Formula; Case; Method; Remark; Result
bare Co(0001); "O atom (in CO; bonded to C; one of 2 alike) of the adsorbed product of the step Co(C5H5)(CO)* → Co(C5H5)* + CO* (earlier: CoCp(CO)2 dissociates at its bond to CO), coverage 1.19 per nm²"; r2SCAN ΔSCF on r2SCAN+rVV10 geometries; "its lab check passed, but had no case like this; the product may have lower forms"; O 1s binding energy (referenced to the Fermi level, calibrated to one measured line) 532.02 eV
hydroxylated cubic bixbyite In2O3(111) (3.4 bridging OH/nm²); "surface O atom (bonded to 3 In, and to Ga of the adsorbate; 0.4 Å below the adsorbate-free surface's top heavy atom) beside the adsorbed product of the step O-GaMe2* + H2O → O-GaMe(OH)* + CH4 (earlier: GaMe3 binds at O-H and loses Me as CH4), 0.56 nm⁻² coverage"; PBEsol ΔSCF on r2SCAN+rVV10 geometries; "its lab check passed, but had no case like this; the product may have lower forms"; "O 1s binding energy (referenced to the vacuum level of the adsorbate-free surface, calibrated to one measured line) 534.55 eV; O 1s binding energy shift relative to the substrate peak 0.50 eV"